Calculated properties

Within RPBE//rev-vdW-DF2, the reaction Ru(tmm)(CO)3* → Ru(CH2C(CH)CH2)(CO)3* + H* on Al-terminated RuAl(100) precovered with 22.3 Ru per nm² (1.61 nm² cell, tmm: trimethylenemethane) (remark: an adsorbed state may be short-lived; it may split as it lands; the program warned about an electronic state; the search may have missed a lower arrangement of the layer) is found to have a forward barrier E_a,fwd, referenced to the adsorbed reactant of 0.60 eV.
Within rev-vdW-DF2, the decomposition Si(CH3)(CHCH2)* → SiCH3* + CH2CH* on CuAl(001) in its η2 phase (Al/Cu-terminated, axes b < c < a) (remark: this method missed its lab check) is found to have a forward barrier E_a,fwd, referenced to the adsorbed reactant of 1.13 eV.
the elementary step Rh(acac)3* → Rh(acac)2* + acac* on Rh(111) with 1.3 acac nm⁻² preadsorbed (1.57 nm² cell, acac: acetylacetonate) was studied in RPBE//rev-vdW-DF2 (remark: DFT didn't follow the whole path; further bonds break past the saddle; the reactant is unbound in this method, so this means little), where its forward barrier E_a,fwd, referenced to the adsorbed reactant equals 1.45 eV.
Within optB88-vdW//rev-vdW-DF2, the reaction Hf(NH2)(Cp)* → Hf(Cp)* + NH2* on Hf/N-terminated HfN(100) (remark: the same calculation in rev-vdW-DF2 missed its lab check) is found to have a forward barrier E_a,fwd, referenced to the adsorbed reactant of 1.44 eV.
Within r2SCAN+rVV10//rev-vdW-DF2, the reaction Ni(CH2CHCH2)2* → Ni(CH2CHCH2)(CH2CHCH)* + H* on Ni/Si-terminated NiSi(111) precovered with 2.6 H per nm² (1.16 nm² cell) (remark: the same calculation in rev-vdW-DF2 missed its lab check on clean surfaces' barriers; the layer rearranges into a higher form than its reference, and a lower one may exist) is found to have a forward barrier E_a,fwd, referenced to the adsorbed reactant of 0.82 eV and an energy of the activated complex relative to the reactant in the gas phase of -1.76 eV.
Within rev-vdW-DF2, the reaction Cu(P(CH3)3)(Cp)* → Cu(P(CH3)3)* + (Cp)* on Al-terminated θ-CuAl2(001) precovered with 6.6 CH3 per nm² (1.83 nm² cell) (remark: this method missed its lab check on clean surfaces' barriers; the surface itself rearranges; the saddle has no imaginary mode on a rigid slab; the layer rearranges into a higher form than its reference, and a lower one may exist) is found to have a forward barrier E_a,fwd, referenced to the adsorbed reactant of 0.51 eV.
Within r2SCAN+rVV10//rev-vdW-DF2, the reaction Al(C2H5)F* → AlF* + C2H5* on Al-terminated D023-ZrAl3(110) (remark: the same calculation in rev-vdW-DF2 missed its lab check; the top lies below the separated reactants or products) is found to have a forward barrier E_a,fwd, referenced to the adsorbed reactant of 0.49 eV.
the dissociation of adsorbed CH3CH2I into adsorbed C2H5 and I on Ru(0001) with 1.3 preadsorbed ethylbenzene molecules per nm² (1.59 nm² cell, PhEt: ethylbenzene) was studied in r2SCAN+rVV10//rev-vdW-DF2 (remark: the same calculation in rev-vdW-DF2 missed its lab check on clean surfaces' barriers), where its forward barrier E_a,fwd, referenced to the adsorbed reactant equals 0.39 eV and its reverse activation barrier from the separately adsorbed products equals 2.08 eV.
decomposition of adsorbed Zn(C2H5)2 to adsorbed Zn(C2H5) and adsorbed C2H5 on Ir(111) with 6.8 preadsorbed Cl atoms per nm² (periodic surface cell of 1.03 square nanometres) was studied in RPBE//rev-vdW-DF2 (remark: an adsorbed state may be short-lived; it may split as it lands; the saddle is mainly another motion than the bond's breaking; the reactant is unbound in this method, so this means little), where its forward barrier E_a,fwd, referenced to the adsorbed reactant equals 0.11 eV.
Within r2SCAN+rVV10//rev-vdW-DF2, the reaction Mo(cyclo[CCHCHCHCHCH])* → Mo* + cyclo[CCHCHCHCHCH]* on Mo/Si-terminated tetragonal MoSi2(110) (remark: the same calculation in rev-vdW-DF2 missed its lab check; DFT didn't follow the whole path) is found to have a forward barrier E_a,fwd, referenced to the adsorbed reactant of 1.59 eV.
*MoO2Cl2 → *MoO2Cl + *Cl on CO*-precovered Mo(110), 7.1 CO* nm⁻² (periodic surface cell of 1.12 square nanometres) was studied in r2SCAN+rVV10//rev-vdW-DF2 (remark: the same calculation in rev-vdW-DF2 missed its lab check on clean surfaces' barriers; it may split as it lands), where its forward barrier E_a,fwd, referenced to the adsorbed reactant equals 0.12 eV.
the surface reaction Ni(CH3N(CH3)CH2C(CH3)O)(ads) → Ni(ads) + CH3N(CH3)CH2C(CH3)O(ads) on Ni2Al3(10-11) (Al termination) was studied in rev-vdW-DF2 (remark: this method missed its lab check; the saddle has no imaginary mode on a rigid slab; an earlier saddle may be higher), where its forward barrier E_a,fwd, referenced to the adsorbed reactant equals 0.78 eV.
the reaction cyclo[CH(SiI)CHCHCHCH]* → (Cp)* + SiI* on Si-terminated Mo5Si3(110) was studied in optB88-vdW//rev-vdW-DF2 (remark: the same calculation in rev-vdW-DF2 missed its lab check; a bond is so stretched that an adsorbate may be little more than its pieces; the barrier may be far too high, as the path may not begin at the reactant's lowest pose), where its forward barrier E_a,fwd, referenced to the adsorbed reactant equals 0.58 eV.
Within optB88-vdW//rev-vdW-DF2, the reaction ScCp2Cl* → Sc(cyclo[CCHCHCHCH])CpCl* + H* on Al/Sc-terminated Al3Sc(111) precovered with 15.3 Al per nm² (periodic surface cell of 2.03 square nanometres) (remark: the same calculation in rev-vdW-DF2 missed its lab check on clean surfaces' barriers; the surface itself rearranges; the layer rearranges into a higher form than its reference, and a lower one may exist) is found to have a forward barrier E_a,fwd, referenced to the adsorbed reactant of 1.55 eV.
the reaction HF* → F* + H* on Si-terminated ZrSi2(021) (axes c < a < b) was studied in optB88-vdW//rev-vdW-DF2 (remark: the same calculation in rev-vdW-DF2 missed its lab check), where its forward barrier E_a,fwd, referenced to the adsorbed reactant equals 0.01 eV and its energy of the activated complex relative to the reactant in the gas phase equals -0.44 eV.
Within RPBE//rev-vdW-DF2, Al(CH3)2Cl* → Al(CH3)2* + Cl* on a RhAl(110) slab (Al/Rh-terminated) with a preadsorbed Cl coverage of 5.9 nm⁻² (periodic surface cell of 1.01 square nanometres) (remark: the layer rearranges into a higher form than its reference, and a lower one may exist; an adsorbed state may be short-lived; only an estimate, as no saddle converged; the reactant is unbound in this method, so this means little) is found to have a forward barrier E_a,fwd, referenced to the adsorbed reactant of 0.66 eV.
the reaction TiCpCl3* → TiCpCl2* + Cl* on Si-terminated C54-TiSi2(111) precovered with 13.9 H per nm² (periodic surface cell of 1.36 square nanometres) was studied in RPBE//rev-vdW-DF2 (remark: the surface itself rearranges; may include a further rebuilding of the surface; the reactant is unbound in this method, so this means little), where its forward barrier E_a,fwd, referenced to the adsorbed reactant equals 1.33 eV.
the reaction Co(EtCp)2* → Co(cyclo[C(CHCH3)CHCHCHCH])(EtCp)* + H* on Si-terminated CoSi2(111) precovered with 4.7 I per nm² (1.49 nm² cell) was studied in RPBE//rev-vdW-DF2 (remark: includes a transfer of charge that depends on the cell, and is probably overstated), where its forward barrier E_a,fwd, referenced to the adsorbed reactant equals 1.43 eV.
amidinate ligand transfer to the Co(0001) surface (CoO(Me-amd)* → CoO* + Me-amd*) (Me-amd: N,N'-dimethylacetamidinate) was studied in rev-vdW-DF2 (remark: this method missed its lab check; the saddle has no imaginary mode on a rigid slab), where its forward barrier E_a,fwd, referenced to the adsorbed reactant equals 0.74 eV.
Within RPBE//rev-vdW-DF2, the reaction Co(CO)3(NO)* → Co(CO)2(NO)* + CO* on Al/Co-terminated CoAl(110) precovered with 4.4 CH3 per nm² (0.91 nm² cell) (remark: the layer rearranges into a higher form than its reference, and a lower one may exist; the saddle has no imaginary mode on a rigid slab; further bonds break past the saddle; the top lies below the separated reactants or products) is found to have a forward barrier E_a,fwd, referenced to the adsorbed reactant of -0.02 eV.
the reaction SiH3Cl* → SiH3* + Cl* on Si-terminated IrSi(011) (axes b < a < c) precovered with 8.9 Cl per nm² (1.57 nm² cell) was studied in r2SCAN+rVV10//rev-vdW-DF2 (remark: the same calculation in rev-vdW-DF2 missed its lab check on clean surfaces' barriers; the layer rearranges into a higher form than its reference, and a lower one may exist), where its forward barrier E_a,fwd, referenced to the adsorbed reactant equals 2.18 eV, its reverse activation barrier from the separately adsorbed products equals 2.90 eV and its energy of the activated complex relative to the reactant in the gas phase equals 1.86 eV.
Within optB88-vdW//rev-vdW-DF2, SiH2CH3* → CH3* + SiH2* on Pt(111) (remark: the same calculation in rev-vdW-DF2 missed its lab check; the path may rise further; only an estimate, as no saddle converged; further bonds break past the saddle) is found to have a forward barrier E_a,fwd, referenced to the adsorbed reactant of 0.02 eV.
Within rev-vdW-DF2, WO2Cl2* → WOCl2* + O* on Si-terminated tetragonal WSi2(112) with 14.5 preadsorbed Si atoms/nm² (periodic surface cell of 1.24 square nanometres) (remark: this method missed its lab check on clean surfaces' barriers; the surface itself rearranges; the saddle has no imaginary mode on a rigid slab; the search may have missed a lower arrangement of the layer; the saddle is mainly another motion than the bond's breaking) is found to have a forward barrier E_a,fwd, referenced to the adsorbed reactant of 0.77 eV.
the Ni(CH2CHCH2)2* → Ni(CH2CHCH2)(CH2CCH2)* + H* step on Si-terminated NiSi2(111) at a N(CH3)2 precoverage of 2.6 nm⁻² (periodic surface cell of 1.15 square nanometres) was studied in rev-vdW-DF2 (remark: this method missed its lab check on clean surfaces' barriers; the barrier may be too low, as DFT didn't follow the whole path), where its forward barrier E_a,fwd, referenced to the adsorbed reactant equals 1.54 eV, its energy of the activated complex relative to the reactant in the gas phase equals -0.58 eV and its TS energy shift, covered minus clean surface, gas-referenced equals 0.89 eV.
Mo(CO)* → Mo* + CO* (β-Mo2N(001), Mo/N-terminated) was studied in RPBE//rev-vdW-DF2 (remark: an earlier saddle may be higher), where its forward barrier E_a,fwd, referenced to the adsorbed reactant equals 0.21 eV.
Within rev-vdW-DF2, the NbI5* → NbI4* + I* step on Si-terminated NbSi2(10-12) at a N(CH3)2 precoverage of 3.3 nm⁻² (periodic surface cell of 1.53 square nanometres) (remark: this method missed its lab check on clean surfaces' barriers; the barrier may be too high, as the path starts above the reactants' lowest state; the saddle has no imaginary mode on a rigid slab; the surface itself rearranges; the layer rearranges into a higher form than its reference, and a lower one may exist; the search may have missed a lower arrangement of the layer) is found to have a forward barrier E_a,fwd, referenced to the adsorbed reactant of 0.99 eV, an energy of the activated complex relative to the reactant in the gas phase of -1.69 eV and a TS energy shift, covered minus clean surface, gas-referenced of 1.79 eV.
W(C2H4)Cl5* → WCl5* + C2H4* on W(110) was studied in RPBE//rev-vdW-DF2 (remark: the path may rise further; only an estimate, as no saddle converged), where its forward barrier E_a,fwd, referenced to the adsorbed reactant equals 0.08 eV.